formula, space group, system, method, D(E) averaged from about 0.2 eV below to about 0.2 eV above EF [states/eV per atom]
UWC2(001) surface, Pnma, 16.5 Å thick, r2SCAN, 0.914